Computed values

crystal  case  theory  remark  result
unsupported 3-cation-layer ZrO2 (011) slab cleaved from the centrosymmetric orthorhombic Pbcn phase  indices defined for lattice constants 5.0, 5.6, 5.2 Å, nothing adsorbed  r2SCAN+rVV10  not checked against measurements; the Pbcn crystal isn't quite a minimum; the film left that phase as it relaxed, and what it became depends on the search  layer-resolved ECoN averaged over both slab faces, cation layer 1 from the surface 4.5; layer-resolved ECoN averaged over both slab faces, cation layer 2 from the surface 5.5
slab model of the orthorhombic Pca21 HfO2 (111) surface (free-standing, 3 cation layers)  polar c axis, 1 O²⁻ moved from the negative face to the positive face per 1×2 surface supercell of 90 Å²  r2SCAN+rVV10  not checked against measurements  effective co-ordination number of cation layer 1, counting inwards from the face with positive bound polarisation charge 5.8; effective co-ordination number of cation layer 2, counting inwards from the face with positive bound polarisation charge 6.7; effective co-ordination number of cation layer 3, counting inwards from the face with positive bound polarisation charge 5.7
a free-standing (001) film of 6 cation layers cut from θ (C2/m) Al2O3  indexed on a 11.8 × 2.9 × 5.6 Å cell, at +2% biaxial strain, bare  r2SCAN+rVV10  not checked against measurements  layer-resolved ECoN averaged over both slab faces, cation layer 1 from the surface 3.6; layer-resolved ECoN averaged over both slab faces, cation layer 2 from the surface 4.5; layer-resolved ECoN averaged over both slab faces, cation layer 3 from the surface 4.8
slab model of the orthorhombic Pca21 Hf0.5Zr0.5O2 (111) surface (free-standing, 5 cation layers)  polar axis c, Hf and Zr in alternate planes, with 1 × (O²⁻ added on the positive face and O²⁻ taken off on the negative face) per 45 Å² cell  r2SCAN+rVV10  not checked against measurements; it may have no barrier to the lower form; only metastable  effective co-ordination number of cation layer 1, counting inwards from the face with positive bound polarisation charge 5.4; effective co-ordination number of cation layer 2, counting inwards from the face with positive bound polarisation charge 6.5; effective co-ordination number of cation layer 3, counting inwards from the face with positive bound polarisation charge 6.6; effective co-ordination number of cation layer 4, counting inwards from the face with positive bound polarisation charge 6.5; effective co-ordination number of cation layer 5, counting inwards from the face with positive bound polarisation charge 5.4
free-standing α-PbO2-type (Pbcn) TiO2(100) slab with 2 cation layers  indices defined for lattice constants 4.5, 5.5, 4.9 Å, nothing adsorbed  r2SCAN+rVV10  not checked against measurements; the film left that phase as it relaxed, and what it became depends on the search  layer-resolved ECoN averaged over both slab faces, cation layer 1 from the surface 4.5